DFT results

Crystal, Case, Method, Remark, Adsorption energy difference from the bare surface (positive if weaker) [eV]
HCOO adsorbed on the Ir(111) surface with 1.9 preadsorbed Cp ligands per nm², 1.61 nm² surface supercell, optB88-vdW//rev-vdW-DF2, the same calculation in rev-vdW-DF2 missed its lab check on clean surfaces; the layer has a lower arrangement that the search missed; the clean surface's cell may differ in width, 0.02
HCOOH* on dmpd-precovered Ru(10-15) (1.2 dmpd/nm²), "1.69 nm² cell, dmpd: 2,4-dimethylpentadienyl", RPBE//rev-vdW-DF2, the same calculation in rev-vdW-DF2 missed its lab check on clean surfaces; an adsorbed state may be short-lived; the clean surface's cell may differ in width, 0.09
NO adsorbed on Rh(111) precovered with 2.5 Me-amd per nm², "1.57 nm² cell, Me-amd: N,N'-dimethylacetamidinate", r2SCAN+rVV10//rev-vdW-DF2, the same calculation in rev-vdW-DF2 missed its lab check on clean surfaces; the slab's lower magnetic state isn't used; the clean surface's cell may differ in width, -0.24
HCOOH adsorbed on the Mo(110) surface with 2.3 preadsorbed Cp ligands per nm², 1.75 nm² surface supercell, optB88-vdW//rev-vdW-DF2, the same calculation in rev-vdW-DF2 missed its lab check on clean surfaces; the clean surface's cell may differ in width, 0.00